compound	case	method	remark	result
hydroxylated (101) surface of α-cristobalite SiO2, 4.9 OH nm⁻², all single silanols	reaction O-VO(OiPr)2* → O-VO(OH)(OiPr)* + MeCH=CH2 (alkene elimination; following O-H* + VO(OiPr)3 → O-VO(OiPr)2* + iPrOH; the grafted V is bonded to one O of the surface), A = 1.63 nm² per surface cell	r2SCAN+rVV10	not checked against measurements	activation energy E_a 1.81 eV; energy barrier of the reverse surface reaction, from adsorbed products 1.04 eV
otherwise clean Ge(001)-2×1	reaction CH3* → CH2* + H* (decomposition of an adsorbed fragment; the group's H moves to a surface Ge atom that is bonded to its site, and its C atom bonds to a surface Ge atom that is bonded to its site) at neighbouring atoms of two dimers in one row (Ge-CH3 and Ge-H), 2.56 nm² cell	HSE06-D3(BJ)//r2SCAN+rVV10	r2SCAN+rVV10 missed its lab check on barriers	activation energy E_a 1.99 eV; activation energy of the reverse reaction 1.40 eV
fluorinated rutile SnO2(110) slab with 9.3 surface F per nm²	ligand transfer F* + AlCl(CH3)2 → Cl* + AlF(CH3)2, which hands Cl to a top Sn atom (originally bonded to 5 O and 1 F), surface area of 1.29 nm² per cell	r2SCAN+rVV10	this method missed its lab check on barriers; a barrierless path may exist; a higher saddle may lie on the way; a lower path may exist; a structure isn't fully relaxed; its electronic state is in doubt; other bonds change too; sensitive to the slab's thickness; the path was followed in a higher electronic state; the products lie above the transition state; the saddle covers only part of the step	activation energy from the initial state 1.40 eV; E_TS relative to the separated reactants -0.83 eV
otherwise clean GaN(10-10)	reaction H2(g) + C2H5* → H* + C2H6(g) (exchange with a surface group; the molecule's H atom bonds to the surface group's C atom, and the rest of the molecule stays on the surface) at a surface Ga atom, a neighbouring N bears H, 1.32 nm² cell	RPBE//r2SCAN+rVV10	not checked against measurements	activation energy from the adsorbed state 1.17 eV; TS energy vs. separated reactants 1.22 eV; energy barrier of the reverse surface reaction, from adsorbed products 1.08 eV; energetic span δE, max(E_j − E_i) with state j after state i, desorption included 1.22 eV
otherwise H-covered AlN(0001)	reaction GeH4(g) + NH2* → NH(GeH3)* + H2(g) (exchange with a surface group; the two bonds swap partners) at a surface Al atom, H on three top atoms in four, a neighbouring Al bears H, 1.00 nm² cell	RPBE//r2SCAN+rVV10	not checked against measurements; a higher saddle may lie on the way; a lower path may exist; the surface rearranged as it relaxed	activation energy from the adsorbed state 3.20 eV; TS energy vs. separated reactants 2.95 eV; energy barrier of the reverse surface reaction, from adsorbed products 2.44 eV
bare Cu(100) surface	reaction H2O → OH* + H* (dissociative adsorption), A = 1.01 nm² per surface cell	RPBE//r2SCAN+rVV10	r2SCAN+rVV10 missed its lab check on barriers	activation energy from the adsorbed state 1.11 eV; TS energy vs. separated reactants 1.11 eV; activation energy of the reverse reaction 0.88 eV
β-Si3N4(0001) surface with 6.0 NH2 groups and 6.0 NH groups per nm²	etch step (*N)2SiF2 + CHF3(g) → (*N)SiF3 + *N(CHF2) (CHF3 breaking the Si-N back bond; once the site has reacted with 1 HF; the site also has a dative bond to *NH2), simulation cell of 1.50 nm²	r2SCAN+rVV10	this method missed its lab check on barriers	activation energy from the adsorbed state 3.03 eV; E_TS (relative to separated reactants) 2.53 eV; reverse barrier height 2.52 eV
Si(100)-(2×1), with one H on each dimer atom	etch step (*Si)2(*SiH)SiF + HF(g) + H2O(g) → (*Si)2SiF2 + *SiH2 + H2O(g) (HF breaking the Si-Si dimer bond, with H2O as the proton's relay; doped with P; P in place of a subsurface Si, two bonds from the site), 1.18 nm² cell	rev-vdW-DF2//r2SCAN+rVV10	r2SCAN+rVV10 missed its lab check on barriers; a higher saddle may lie on the way; a state is metallic, and so sensitive to the k-mesh; for very heavy doping, and the dopant's effect is uncertain by about 0.1 eV; the saddle covers only part of the step	activation energy from the adsorbed state 1.16 eV